Relaxed structures from a DFT study of these cases:
- MoF6 adsorbed on hydroxylated rutile SnO2(110), with 4.7 terminal OH and 4.7 bridging OH per nm²
- the reaction O-H* + MoF6 → O-MoF5* + HF on hydroxylated rutile SnO2(110), with 4.7 terminal OH and 4.7 bridging OH per nm²

They can include metastable forms and reference structures, such as a clean host or a free molecule. Learned potentials proposed many of the starting structures, and made any amorphous part.

A slab (F6H24MoO108Sn48), relaxed in r2SCAN+rVV10 with the first 90 atoms held:
187
Lattice="11.7086 0 0 4.0184 10.9974 0 0 0 32.5" pbc="T T F"
H 0.828 0.143 6.003
H 3.453 1.976 6.006
H 6.062 3.806 6
H 8.692 5.643 6.003
H 11.317 7.475 6.007
H 13.927 9.304 6.001
O 2.922 1.295 6.444
O 5.537 3.125 6.444
O 8.164 4.962 6.444
O 10.786 6.794 6.445
O 13.402 8.622 6.445
O 4.319 10.459 6.444
H 6.565 1.755 6.693
H 9.187 3.588 6.692
H 11.807 5.422 6.694
H 2.718 7.256 6.695
H 5.341 9.089 6.694
H 7.963 10.921 6.693
O 7.095 1.01 7.107
O 9.716 2.843 7.107
O 12.337 4.676 7.109
O 3.249 6.51 7.108
O 5.871 8.343 7.108
O 8.492 10.176 7.108
O 9.669 0.12 8.24
O 12.29 1.953 8.241
O 3.202 3.786 8.242
O 5.824 5.618 8.24
O 8.445 7.452 8.241
O 11.066 9.284 8.242
Sn 2.659 1.777 8.392
Sn 5.279 3.61 8.392
Sn 7.901 5.443 8.391
Sn 10.522 7.275 8.392
Sn 13.143 9.109 8.392
Sn 4.056 10.942 8.392
Sn 8.5 1.793 8.464
Sn 11.122 3.626 8.466
Sn 2.034 5.459 8.466
Sn 4.655 7.292 8.465
Sn 7.277 9.125 8.466
Sn 9.898 10.958 8.466
O 4.719 1.633 8.638
O 7.339 3.466 8.635
O 9.961 5.299 8.638
O 12.582 7.132 8.638
O 3.494 8.965 8.635
O 6.116 10.798 8.637
O 7.262 0.776 9.745
O 9.883 2.609 9.745
O 12.504 4.442 9.746
O 3.417 6.274 9.746
O 6.038 8.107 9.745
O 8.659 9.94 9.746
O 11.658 0.071 10.449
O 5.192 3.738 10.449
O 7.813 5.57 10.449
O 2.571 1.904 10.45
O 10.434 7.403 10.45
O 13.056 9.236 10.45
Sn 1.314 0.911 11.747
O 5.114 1.058 11.712
Sn 3.936 2.744 11.747
O 7.735 2.891 11.712
Sn 6.556 4.577 11.747
O 10.356 4.724 11.713
Sn 9.178 6.41 11.747
O 12.977 6.557 11.713
Sn 11.799 8.243 11.747
O 3.89 8.39 11.713
Sn 14.42 10.076 11.748
O 6.511 10.223 11.714
Sn 7.173 0.904 11.802
Sn 9.794 2.737 11.802
Sn 12.415 4.57 11.802
Sn 3.328 6.403 11.802
Sn 5.949 8.236 11.802
Sn 8.57 10.069 11.802
O 9.226 0.759 11.857
O 11.847 2.592 11.857
O 2.76 4.425 11.858
O 5.381 6.258 11.858
O 8.002 8.091 11.858
O 10.623 9.924 11.857
O 2.657 1.782 13.054
O 5.278 3.615 13.054
O 7.899 5.448 13.054
O 10.52 7.28 13.054
O 13.141 9.114 13.054
O 4.054 10.947 13.054
O 7.127 0.974 13.848
O 12.366 4.634 13.846
O 3.282 6.472 13.846
O 5.899 8.302 13.845
O 8.525 10.138 13.846
O 9.748 2.804 13.852
O 9.642 0.164 15.044
O 11.041 9.332 15.048
Sn 11.694 0.016 15.102
Sn 2.609 1.85 15.097
O 12.261 1.995 15.059
Sn 5.235 3.682 15.108
O 3.183 3.826 15.06
Sn 7.85 5.513 15.105
Sn 13.71 5.51 15.148
O 5.799 5.66 15.051
Sn 10.472 7.349 15.095
O 8.416 7.494 15.055
Sn 7.24 9.176 15.143
Sn 13.096 9.182 15.1
Sn 5.852 0.016 15.152
O 4.671 1.697 15.189
Sn 8.468 1.842 15.153
O 7.291 3.527 15.19
Sn 11.083 3.677 15.164
O 9.907 5.362 15.178
O 12.532 7.198 15.183
Sn 4.623 7.343 15.157
O 3.445 9.028 15.181
O 6.062 10.861 15.182
O 12.455 4.517 16.436
O 3.371 6.344 16.444
O 8.596 10.036 16.437
O 7.204 0.877 16.466
O 9.803 2.686 16.468
O 5.987 8.193 16.45
O 10.385 7.473 17.141
O 11.605 0.133 17.16
O 2.548 1.939 17.153
O 5.184 3.779 17.176
O 7.768 5.598 17.169
O 13.012 9.321 17.154
O 10.309 4.787 18.198
O 12.938 6.62 18.234
O 5.092 1.127 18.341
O 3.838 8.444 18.256
O 6.473 10.283 18.285
Sn 1.283 0.951 18.435
Sn 3.895 2.793 18.428
Sn 9.156 6.45 18.424
Sn 11.777 8.277 18.419
Sn 14.392 10.114 18.45
Sn 7.138 0.94 18.532
Sn 9.766 2.811 18.53
O 7.67 2.914 18.468
Sn 6.528 4.623 18.484
Sn 12.362 4.647 18.492
Sn 3.285 6.462 18.503
Sn 5.898 8.305 18.513
Sn 8.522 10.121 18.475
O 11.844 2.627 18.598
O 2.716 4.462 18.604
O 5.365 6.305 18.634
O 7.979 8.123 18.638
O 10.598 9.943 18.573
O 9.198 0.799 18.704
O 2.673 1.764 19.795
O 5.167 3.722 19.773
O 7.942 5.434 19.805
O 10.56 7.237 19.776
O 13.166 9.065 19.79
O 4.092 10.902 19.795
H 11.099 6.487 20.187
H 13.691 8.322 20.212
H 4.622 10.156 20.215
H 3.19 1.071 20.273
H 8.462 4.723 20.267
O 9.763 3.423 20.438
O 12.089 5.135 20.428
O 3.024 6.944 20.446
O 8.382 10.601 20.434
O 5.623 8.78 20.454
H 5.856 0.311 20.645
O 6.738 0.791 20.609
H 5.375 3.295 20.63
H 11.479 4.479 20.811
H 2.516 6.261 20.906
H 5.087 8.102 20.89
H 8.071 9.891 21.008
H 9.449 2.743 21.05
F 7.273 3.194 21.523
F 8.695 1.351 21.911
F 5.15 2.153 21.952
Mo 6.929 1.6 22.498
F 5.93 0.079 22.804
F 6.512 2.847 23.779
F 7.783 0.901 23.981

A slab (F6H24MoO108Sn48), relaxed in r2SCAN+rVV10 with the first 90 atoms held:
187
Lattice="11.7086 0 0 4.0184 10.9974 0 0 0 32.5" pbc="T T F"
H 0.828 0.143 6.003
H 3.453 1.976 6.006
H 6.062 3.806 6
H 8.692 5.643 6.003
H 11.317 7.475 6.007
H 13.927 9.304 6.001
O 2.922 1.295 6.444
O 5.537 3.125 6.444
O 8.164 4.962 6.444
O 10.786 6.794 6.445
O 13.402 8.622 6.445
O 4.319 10.459 6.444
H 6.565 1.755 6.693
H 9.187 3.588 6.692
H 11.807 5.422 6.694
H 2.718 7.256 6.695
H 5.341 9.089 6.694
H 7.963 10.921 6.693
O 7.095 1.01 7.107
O 9.716 2.843 7.107
O 12.337 4.676 7.109
O 3.249 6.51 7.108
O 5.871 8.343 7.108
O 8.492 10.176 7.108
O 9.669 0.12 8.24
O 12.29 1.953 8.241
O 3.202 3.786 8.242
O 5.824 5.618 8.24
O 8.445 7.452 8.241
O 11.066 9.284 8.242
Sn 2.659 1.777 8.392
Sn 5.279 3.61 8.392
Sn 7.901 5.443 8.391
Sn 10.522 7.275 8.392
Sn 13.143 9.109 8.392
Sn 4.056 10.942 8.392
Sn 8.5 1.793 8.464
Sn 11.122 3.626 8.466
Sn 2.034 5.459 8.466
Sn 4.655 7.292 8.465
Sn 7.277 9.125 8.466
Sn 9.898 10.958 8.466
O 4.719 1.633 8.638
O 7.339 3.466 8.635
O 9.961 5.299 8.638
O 12.582 7.132 8.638
O 3.494 8.965 8.635
O 6.116 10.798 8.637
O 7.262 0.776 9.745
O 9.883 2.609 9.745
O 12.504 4.442 9.746
O 3.417 6.274 9.746
O 6.038 8.107 9.745
O 8.659 9.94 9.746
O 11.658 0.071 10.449
O 5.192 3.738 10.449
O 7.813 5.57 10.449
O 2.571 1.904 10.45
O 10.434 7.403 10.45
O 13.056 9.236 10.45
Sn 1.314 0.911 11.747
O 5.114 1.058 11.712
Sn 3.936 2.744 11.747
O 7.735 2.891 11.712
Sn 6.556 4.577 11.747
O 10.356 4.724 11.713
Sn 9.178 6.41 11.747
O 12.977 6.557 11.713
Sn 11.799 8.243 11.747
O 3.89 8.39 11.713
Sn 14.42 10.076 11.748
O 6.511 10.223 11.714
Sn 7.173 0.904 11.802
Sn 9.794 2.737 11.802
Sn 12.415 4.57 11.802
Sn 3.328 6.403 11.802
Sn 5.949 8.236 11.802
Sn 8.57 10.069 11.802
O 9.226 0.759 11.857
O 11.847 2.592 11.857
O 2.76 4.425 11.858
O 5.381 6.258 11.858
O 8.002 8.091 11.858
O 10.623 9.924 11.857
O 2.657 1.782 13.054
O 5.278 3.615 13.054
O 7.899 5.448 13.054
O 10.52 7.28 13.054
O 13.141 9.114 13.054
O 4.054 10.947 13.054
O 7.126 0.976 13.847
O 12.366 4.635 13.847
O 3.282 6.472 13.846
O 5.898 8.302 13.845
O 8.523 10.139 13.845
O 9.748 2.806 13.851
O 9.642 0.164 15.043
O 11.04 9.332 15.046
Sn 11.694 0.016 15.101
Sn 2.608 1.851 15.098
O 12.261 1.996 15.056
Sn 5.233 3.682 15.106
O 3.182 3.828 15.055
Sn 7.851 5.514 15.102
Sn 13.71 5.51 15.15
O 5.799 5.66 15.052
Sn 10.472 7.35 15.097
O 8.416 7.494 15.05
Sn 7.24 9.176 15.144
Sn 13.095 9.182 15.101
Sn 5.85 0.015 15.151
O 4.669 1.697 15.188
Sn 8.469 1.843 15.152
O 7.29 3.528 15.194
Sn 11.084 3.678 15.165
O 9.908 5.363 15.179
O 12.531 7.197 15.184
Sn 4.623 7.343 15.159
O 3.444 9.028 15.183
O 6.063 10.862 15.184
O 12.459 4.515 16.442
O 3.37 6.344 16.447
O 8.6 10.026 16.436
O 7.205 0.873 16.459
O 9.806 2.689 16.467
O 5.988 8.19 16.451
O 10.384 7.474 17.145
O 11.606 0.135 17.158
O 2.541 1.953 17.155
O 5.172 3.786 17.173
O 7.771 5.611 17.164
O 13.01 9.318 17.154
O 10.309 4.787 18.206
O 12.937 6.618 18.241
O 5.081 1.121 18.3
O 3.839 8.448 18.258
O 6.472 10.285 18.278
Sn 1.283 0.953 18.432
Sn 3.901 2.789 18.435
O 7.67 2.923 18.44
Sn 9.156 6.451 18.431
Sn 11.775 8.279 18.425
Sn 14.39 10.118 18.448
Sn 7.135 0.945 18.521
Sn 9.76 2.813 18.531
Sn 6.529 4.63 18.462
Sn 12.365 4.644 18.499
Sn 3.283 6.468 18.507
Sn 5.897 8.308 18.513
Sn 8.522 10.122 18.477
O 11.839 2.627 18.613
O 2.729 4.46 18.63
O 5.363 6.306 18.637
O 7.978 8.125 18.647
O 10.596 9.945 18.589
O 9.196 0.802 18.678
O 2.681 1.753 19.796
O 5.212 3.696 19.794
O 7.936 5.426 19.803
O 10.561 7.236 19.781
O 13.165 9.071 19.789
O 4.091 10.907 19.793
H 3.195 1.033 20.245
H 11.1 6.488 20.193
H 13.689 8.333 20.219
H 4.619 10.162 20.215
H 8.457 4.711 20.263
O 9.714 3.429 20.444
O 12.085 5.132 20.434
O 3.029 6.953 20.45
O 8.348 10.619 20.436
O 6.633 0.997 20.54
H 5.646 3.201 20.515
O 5.628 8.788 20.455
H 5.816 0.438 20.636
H 11.47 4.482 20.816
H 2.529 6.269 20.916
H 5.095 8.111 20.896
H 8 9.91 20.992
H 9.504 2.718 21.065
F 8.842 1.084 21.615
F 7.101 3.125 21.69
Mo 7.233 1.423 22.539
F 5.382 1.649 22.508
F 11.181 10.576 22.497
F 8.46 2.437 23.482
F 6.804 1.066 24.294

A slab (F6H24MoO108Sn48), relaxed in r2SCAN+rVV10 with the first 90 atoms held:
187
Lattice="11.7086 0 0 4.0184 10.9974 0 0 0 32.5" pbc="T T F"
H 0.828 0.143 6.003
H 3.453 1.976 6.006
H 6.062 3.806 6
H 8.692 5.643 6.003
H 11.317 7.475 6.007
H 13.927 9.304 6.001
O 2.922 1.295 6.444
O 5.537 3.125 6.444
O 8.164 4.962 6.444
O 10.786 6.794 6.445
O 13.402 8.622 6.445
O 4.319 10.459 6.444
H 6.565 1.755 6.693
H 9.187 3.588 6.692
H 11.807 5.422 6.694
H 2.718 7.256 6.695
H 5.341 9.089 6.694
H 7.963 10.921 6.693
O 7.095 1.01 7.107
O 9.716 2.843 7.107
O 12.337 4.676 7.109
O 3.249 6.51 7.108
O 5.871 8.343 7.108
O 8.492 10.176 7.108
O 9.669 0.12 8.24
O 12.29 1.953 8.241
O 3.202 3.786 8.242
O 5.824 5.618 8.24
O 8.445 7.452 8.241
O 11.066 9.284 8.242
Sn 2.659 1.777 8.392
Sn 5.279 3.61 8.392
Sn 7.901 5.443 8.391
Sn 10.522 7.275 8.392
Sn 13.143 9.109 8.392
Sn 4.056 10.942 8.392
Sn 8.5 1.793 8.464
Sn 11.122 3.626 8.466
Sn 2.034 5.459 8.466
Sn 4.655 7.292 8.465
Sn 7.277 9.125 8.466
Sn 9.898 10.958 8.466
O 4.719 1.633 8.638
O 7.339 3.466 8.635
O 9.961 5.299 8.638
O 12.582 7.132 8.638
O 3.494 8.965 8.635
O 6.116 10.798 8.637
O 7.262 0.776 9.745
O 9.883 2.609 9.745
O 12.504 4.442 9.746
O 3.417 6.274 9.746
O 6.038 8.107 9.745
O 8.659 9.94 9.746
O 11.658 0.071 10.449
O 5.192 3.738 10.449
O 7.813 5.57 10.449
O 2.571 1.904 10.45
O 10.434 7.403 10.45
O 13.056 9.236 10.45
Sn 1.314 0.911 11.747
O 5.114 1.058 11.712
Sn 3.936 2.744 11.747
O 7.735 2.891 11.712
Sn 6.556 4.577 11.747
O 10.356 4.724 11.713
Sn 9.178 6.41 11.747
O 12.977 6.557 11.713
Sn 11.799 8.243 11.747
O 3.89 8.39 11.713
Sn 14.42 10.076 11.748
O 6.511 10.223 11.714
Sn 7.173 0.904 11.802
Sn 9.794 2.737 11.802
Sn 12.415 4.57 11.802
Sn 3.328 6.403 11.802
Sn 5.949 8.236 11.802
Sn 8.57 10.069 11.802
O 9.226 0.759 11.857
O 11.847 2.592 11.857
O 2.76 4.425 11.858
O 5.381 6.258 11.858
O 8.002 8.091 11.858
O 10.623 9.924 11.857
O 2.657 1.782 13.054
O 5.278 3.615 13.054
O 7.899 5.448 13.054
O 10.52 7.28 13.054
O 13.141 9.114 13.054
O 4.054 10.947 13.054
O 7.123 0.976 13.848
O 9.744 2.809 13.848
O 12.364 4.641 13.848
O 3.278 6.475 13.847
O 5.899 8.308 13.848
O 8.52 10.141 13.847
O 9.642 0.165 15.044
O 12.262 1.998 15.044
O 3.175 3.83 15.044
O 5.797 5.664 15.044
O 8.418 7.496 15.044
O 11.039 9.329 15.045
Sn 11.695 0.02 15.1
Sn 2.607 1.852 15.1
Sn 5.229 3.686 15.099
Sn 7.85 5.518 15.101
Sn 10.47 7.351 15.1
Sn 13.092 9.184 15.1
Sn 5.845 0.013 15.155
O 4.666 1.699 15.188
Sn 8.466 1.846 15.154
O 7.288 3.532 15.19
Sn 11.087 3.678 15.156
O 9.908 5.364 15.19
Sn 13.708 5.511 15.153
O 12.53 7.198 15.19
Sn 4.621 7.345 15.155
O 3.443 9.031 15.189
Sn 7.242 9.177 15.153
O 6.063 10.863 15.191
O 3.365 6.348 16.45
O 7.211 0.853 16.452
O 9.831 2.682 16.454
O 12.452 4.517 16.452
O 5.988 8.184 16.453
O 8.607 10.012 16.45
O 11.607 0.147 17.157
O 2.517 1.979 17.156
O 5.143 3.812 17.155
O 7.762 5.644 17.158
O 10.382 7.476 17.156
O 13.005 9.311 17.156
O 5.058 1.119 18.249
O 7.686 2.953 18.276
O 10.304 4.784 18.264
O 12.927 6.619 18.263
O 3.84 8.452 18.259
O 6.464 10.285 18.274
Sn 1.282 0.96 18.438
Sn 3.902 2.794 18.432
Sn 6.523 4.626 18.438
Sn 9.146 6.458 18.438
Sn 11.766 8.291 18.435
Sn 14.388 10.125 18.436
Sn 7.119 0.977 18.508
Sn 9.746 2.807 18.512
Sn 12.365 4.642 18.509
Sn 3.279 6.474 18.504
Sn 5.899 8.308 18.512
Sn 8.523 10.139 18.506
O 10.6 9.964 18.649
O 9.195 0.8 18.671
O 11.823 2.633 18.658
O 2.733 4.467 18.658
O 5.356 6.3 18.658
O 7.977 8.133 18.668
O 2.688 1.746 19.794
O 5.305 3.578 19.791
O 7.929 5.409 19.797
O 10.553 7.24 19.794
O 13.182 9.063 19.791
O 4.085 10.906 19.795
H 3.219 1.004 20.21
H 5.834 2.828 20.202
H 8.455 4.666 20.215
H 11.085 6.493 20.206
H 13.718 8.313 20.197
H 4.615 10.158 20.208
O 6.797 1.436 20.454
O 9.509 3.299 20.461
O 12.103 5.125 20.457
O 3.025 6.965 20.451
O 5.627 8.787 20.459
O 8.295 10.645 20.457
H 6.176 0.787 20.821
H 9.048 2.595 20.937
H 11.564 4.448 20.891
H 2.502 6.29 20.907
H 5.088 8.109 20.892
H 7.811 9.957 20.934
F 9.231 0.305 21.846
F 11.118 9.763 21.77
F 13.366 8.852 22.68
Mo 12.306 10.299 23.052
F 7.224 0.744 23.419
F 11.398 9.307 24.294
F 13.47 10.818 24.366

A slab (F6H24MoO108Sn48), relaxed in r2SCAN+rVV10 with the first 90 atoms held:
187
Lattice="11.7086 0 0 4.0184 10.9974 0 0 0 32.5" pbc="T T F"
H 0.828 0.143 6.003
H 3.453 1.976 6.006
H 6.062 3.806 6
H 8.692 5.643 6.003
H 11.317 7.475 6.007
H 13.927 9.304 6.001
O 2.922 1.295 6.444
O 5.537 3.125 6.444
O 8.164 4.962 6.444
O 10.786 6.794 6.445
O 13.402 8.622 6.445
O 4.319 10.459 6.444
H 6.565 1.755 6.693
H 9.187 3.588 6.692
H 11.807 5.422 6.694
H 2.718 7.256 6.695
H 5.341 9.089 6.694
H 7.963 10.921 6.693
O 7.095 1.01 7.107
O 9.716 2.843 7.107
O 12.337 4.676 7.109
O 3.249 6.51 7.108
O 5.871 8.343 7.108
O 8.492 10.176 7.108
O 9.669 0.12 8.24
O 12.29 1.953 8.241
O 3.202 3.786 8.242
O 5.824 5.618 8.24
O 8.445 7.452 8.241
O 11.066 9.284 8.242
Sn 2.659 1.777 8.392
Sn 5.279 3.61 8.392
Sn 7.901 5.443 8.391
Sn 10.522 7.275 8.392
Sn 13.143 9.109 8.392
Sn 4.056 10.942 8.392
Sn 8.5 1.793 8.464
Sn 11.122 3.626 8.466
Sn 2.034 5.459 8.466
Sn 4.655 7.292 8.465
Sn 7.277 9.125 8.466
Sn 9.898 10.958 8.466
O 4.719 1.633 8.638
O 7.339 3.466 8.635
O 9.961 5.299 8.638
O 12.582 7.132 8.638
O 3.494 8.965 8.635
O 6.116 10.798 8.637
O 7.262 0.776 9.745
O 9.883 2.609 9.745
O 12.504 4.442 9.746
O 3.417 6.274 9.746
O 6.038 8.107 9.745
O 8.659 9.94 9.746
O 11.658 0.071 10.449
O 5.192 3.738 10.449
O 7.813 5.57 10.449
O 2.571 1.904 10.45
O 10.434 7.403 10.45
O 13.056 9.236 10.45
Sn 1.314 0.911 11.747
O 5.114 1.058 11.712
Sn 3.936 2.744 11.747
O 7.735 2.891 11.712
Sn 6.556 4.577 11.747
O 10.356 4.724 11.713
Sn 9.178 6.41 11.747
O 12.977 6.557 11.713
Sn 11.799 8.243 11.747
O 3.89 8.39 11.713
Sn 14.42 10.076 11.748
O 6.511 10.223 11.714
Sn 7.173 0.904 11.802
Sn 9.794 2.737 11.802
Sn 12.415 4.57 11.802
Sn 3.328 6.403 11.802
Sn 5.949 8.236 11.802
Sn 8.57 10.069 11.802
O 9.226 0.759 11.857
O 11.847 2.592 11.857
O 2.76 4.425 11.858
O 5.381 6.258 11.858
O 8.002 8.091 11.858
O 10.623 9.924 11.857
O 2.657 1.782 13.054
O 5.278 3.615 13.054
O 7.899 5.448 13.054
O 10.52 7.28 13.054
O 13.141 9.114 13.054
O 4.054 10.947 13.054
O 7.123 0.976 13.848
O 9.744 2.808 13.848
O 12.365 4.641 13.847
O 3.278 6.475 13.847
O 5.899 8.308 13.848
O 8.52 10.141 13.848
O 9.642 0.165 15.043
O 12.262 1.998 15.043
O 3.176 3.831 15.043
O 5.797 5.664 15.043
O 8.417 7.496 15.043
O 11.039 9.33 15.043
Sn 11.695 0.02 15.1
Sn 2.607 1.853 15.1
Sn 5.228 3.686 15.1
Sn 7.85 5.518 15.101
Sn 10.47 7.352 15.1
Sn 13.092 9.184 15.1
Sn 5.845 0.014 15.155
O 4.666 1.699 15.189
Sn 8.466 1.845 15.155
O 7.287 3.532 15.19
Sn 11.086 3.679 15.154
O 9.908 5.365 15.189
Sn 13.708 5.512 15.153
O 12.53 7.198 15.188
Sn 4.622 7.345 15.155
O 3.443 9.03 15.189
Sn 7.242 9.177 15.154
O 6.064 10.863 15.189
O 7.209 0.853 16.453
O 9.83 2.685 16.452
O 12.453 4.516 16.45
O 3.366 6.348 16.451
O 5.987 8.182 16.453
O 8.608 10.013 16.451
O 11.609 0.145 17.156
O 2.519 1.979 17.156
O 5.142 3.813 17.157
O 7.761 5.644 17.158
O 10.382 7.479 17.155
O 13.005 9.31 17.156
O 5.06 1.119 18.256
O 7.685 2.953 18.277
O 10.304 4.787 18.257
O 12.926 6.619 18.26
O 3.839 8.451 18.264
O 6.462 10.285 18.266
Sn 1.282 0.961 18.437
Sn 3.902 2.793 18.435
Sn 6.523 4.627 18.44
Sn 9.145 6.459 18.437
Sn 11.766 8.291 18.436
Sn 14.388 10.126 18.434
Sn 7.121 0.976 18.512
Sn 9.745 2.81 18.509
Sn 12.364 4.643 18.507
Sn 3.278 6.474 18.506
Sn 5.899 8.308 18.511
Sn 8.521 10.14 18.507
O 9.198 0.802 18.653
O 11.822 2.634 18.658
O 2.733 4.467 18.659
O 5.354 6.3 18.663
O 7.976 8.133 18.663
O 10.598 9.964 18.658
O 2.687 1.745 19.794
O 5.306 3.575 19.795
O 7.928 5.412 19.796
O 10.553 7.24 19.793
O 13.18 9.067 19.791
O 4.087 10.906 19.795
H 3.218 1 20.209
H 5.833 2.826 20.207
H 8.459 4.669 20.212
H 11.086 6.492 20.204
H 13.713 8.314 20.195
H 4.619 10.156 20.205
O 6.822 1.437 20.461
O 9.506 3.314 20.456
O 12.098 5.127 20.454
O 3.008 6.956 20.454
O 5.635 8.801 20.457
O 8.273 10.632 20.457
H 6.246 0.768 20.861
H 9.032 2.616 20.927
H 11.554 4.452 20.886
H 2.478 6.276 20.893
H 5.095 8.134 20.905
H 7.758 9.95 20.911
F 9.424 0.522 21.615
F 14.816 9.46 22.327
F 12.233 9.39 22.53
Mo 13.546 10.508 23.135
F 10.832 0.629 23.767
F 8.248 0.565 23.908
F 13.691 9.517 24.666

A slab (F5H23MoO108Sn48), relaxed in r2SCAN+rVV10 with the first 90 atoms held:
185
Lattice="11.7086 0 0 4.0184 10.9974 0 0 0 32.5" pbc="T T F"
H 0.828 0.143 6.004
H 3.453 1.976 6.006
H 6.062 3.806 6
H 8.692 5.643 6.003
H 11.317 7.475 6.007
H 13.927 9.304 6.001
O 2.922 1.295 6.444
O 5.537 3.125 6.444
O 8.164 4.962 6.444
O 10.786 6.794 6.445
O 13.402 8.622 6.445
O 4.319 10.459 6.444
H 6.565 1.755 6.693
H 9.187 3.588 6.692
H 11.807 5.422 6.694
H 2.718 7.256 6.695
H 5.341 9.089 6.694
H 7.963 10.921 6.693
O 7.095 1.01 7.107
O 9.716 2.843 7.107
O 12.337 4.676 7.109
O 3.249 6.51 7.108
O 5.871 8.343 7.108
O 8.492 10.176 7.108
O 9.669 0.12 8.24
O 12.29 1.953 8.241
O 3.202 3.786 8.242
O 5.824 5.619 8.24
O 8.445 7.452 8.241
O 11.066 9.284 8.242
Sn 2.659 1.777 8.392
Sn 5.279 3.61 8.392
Sn 7.901 5.443 8.391
Sn 10.522 7.275 8.392
Sn 13.143 9.109 8.392
Sn 4.056 10.942 8.392
Sn 8.5 1.793 8.464
Sn 11.122 3.626 8.466
Sn 2.034 5.459 8.466
Sn 4.655 7.292 8.465
Sn 7.277 9.125 8.466
Sn 9.898 10.958 8.466
O 4.719 1.633 8.638
O 7.339 3.466 8.635
O 9.961 5.299 8.638
O 12.582 7.132 8.639
O 3.494 8.965 8.635
O 6.116 10.798 8.637
O 7.262 0.776 9.745
O 9.883 2.609 9.745
O 12.504 4.442 9.746
O 3.417 6.274 9.745
O 6.038 8.107 9.745
O 8.659 9.94 9.746
O 11.658 0.071 10.449
O 2.571 1.904 10.45
O 5.192 3.738 10.449
O 7.813 5.571 10.449
O 10.434 7.403 10.45
O 13.055 9.236 10.45
Sn 1.314 0.911 11.747
O 5.114 1.058 11.712
Sn 3.936 2.744 11.747
O 7.735 2.891 11.712
Sn 6.556 4.577 11.747
O 10.356 4.724 11.713
Sn 9.178 6.41 11.747
O 12.977 6.557 11.713
Sn 11.799 8.243 11.747
O 3.89 8.39 11.713
Sn 14.42 10.076 11.748
O 6.511 10.223 11.714
Sn 7.173 0.905 11.802
Sn 9.794 2.737 11.802
Sn 12.415 4.57 11.802
Sn 3.328 6.403 11.802
Sn 5.949 8.236 11.802
Sn 8.57 10.069 11.803
O 9.226 0.759 11.857
O 11.847 2.592 11.857
O 2.76 4.425 11.858
O 5.381 6.258 11.858
O 8.002 8.091 11.858
O 10.623 9.924 11.857
O 2.657 1.782 13.054
O 5.278 3.615 13.054
O 7.899 5.448 13.054
O 10.52 7.281 13.055
O 13.141 9.114 13.055
O 4.054 10.947 13.054
O 7.121 0.974 13.848
O 9.741 2.81 13.848
O 12.358 4.643 13.843
O 3.28 6.46 13.837
O 5.916 8.3 13.843
O 8.537 10.128 13.849
O 9.642 0.164 15.041
O 12.263 2.001 15.036
O 5.795 5.662 15.043
Sn 11.699 0.015 15.103
Sn 2.6 1.842 15.118
Sn 5.228 3.679 15.099
O 3.169 3.826 15.065
Sn 7.851 5.513 15.102
Sn 13.704 5.508 15.133
Sn 4.626 7.343 15.118
Sn 10.475 7.349 15.098
O 8.418 7.494 15.058
Sn 13.105 9.188 15.115
O 11.05 9.327 15.081
Sn 5.845 0.012 15.163
O 4.66 1.695 15.192
Sn 8.469 1.844 15.159
O 7.287 3.531 15.186
Sn 11.085 3.674 15.154
O 9.909 5.364 15.191
O 12.537 7.199 15.193
O 3.45 9.017 15.158
Sn 7.248 9.178 15.151
O 6.073 10.854 15.163
O 7.207 0.857 16.444
O 12.445 4.545 16.442
O 3.362 6.375 16.424
O 9.831 2.699 16.459
O 5.958 8.192 16.45
O 8.592 10.01 16.459
O 11.65 0.082 17.127
O 2.493 1.917 17.186
O 5.137 3.81 17.15
O 7.755 5.648 17.158
O 10.408 7.449 17.157
O 13.101 9.282 17.189
O 5.06 1.105 18.223
O 7.691 2.957 18.253
O 10.326 4.797 18.314
O 12.965 6.626 18.324
Sn 3.898 2.758 18.414
Sn 6.53 4.601 18.442
Sn 3.299 6.432 18.448
Sn 9.151 6.449 18.436
Sn 11.786 8.308 18.408
O 6.47 10.233 18.385
Sn 1.238 0.918 18.532
Sn 7.119 0.98 18.503
Sn 9.755 2.797 18.53
Sn 12.373 4.634 18.49
Sn 5.91 8.283 18.489
O 3.854 8.392 18.498
Sn 8.534 10.13 18.524
Sn 14.436 10.172 18.525
O 9.169 0.815 18.619
O 11.83 2.669 18.644
O 2.746 4.458 18.606
O 10.608 9.959 18.593
O 5.345 6.273 18.672
O 7.98 8.113 18.664
O 2.698 1.764 19.816
O 5.294 3.559 19.779
O 7.937 5.404 19.781
O 10.555 7.278 19.786
O 13.084 9.16 19.82
O 4.031 10.976 19.774
H 5.827 2.813 20.2
H 8.456 4.663 20.221
H 3.209 1.057 20.285
H 11.061 6.571 20.251
O 6.814 1.448 20.441
H 13.519 8.526 20.411
O 9.476 3.299 20.465
O 12.29 5.144 20.478
O 8.437 10.672 20.463
O 2.77 6.58 20.56
O 5.876 8.279 20.591
H 6.206 0.79 20.818
H 13.724 5.942 20.759
H 8.984 2.609 20.931
H 11.923 4.438 21.025
H 8.288 9.942 21.08
H 3.381 6.697 21.322
F 6.48 6.208 22.092
Mo 6.062 7.994 22.319
F 7.856 8.5 22.274
F 4.256 7.413 22.507
F 5.514 9.686 22.788
F 6.287 7.676 24.143
